Simulation summary

* a-GaZnO (Ga:Zn = 1:2), O atom (bonded to 1 Ga and 2 Zn; to 1 Ga and 3 Zn without the defect; 3.39 Å from the defect) at an O vacancy holding one H (charge -1; as H on metal; the missing O was bonded to 1 Ga and 3 Zn; nearest metals Zn at 1.5 Å, Zn at 1.6 Å, Zn at 1.8 Å, Zn at 2.0 Å and Zn at 3.3 Å): r2SCAN meta-GGA (remark: not checked against measurements; a learned potential made the glass; metals trap two of the electrons, and in HSE06 such forms are almost never as stable as charge +1; without the cell's charged background, about 0.2 eV higher per unit of positive charge; with the core hole its sign may differ) O 1s binding energy shift without final-state effects, relative to the O average in the defect-free film -0.33 eV, O 1s binding energy shift in the initial-state approximation, relative to the same atom without the defect -0.56 eV
* lanthanum palladium sulfide (LaPd₃S₄) (space group Pm3̄n, cubic), r2SCAN structure: LAK product of bulk resistivity and electron mean free path, ρ₀λ, for constant mean free path 29.4 ×10⁻¹⁶ Ω m²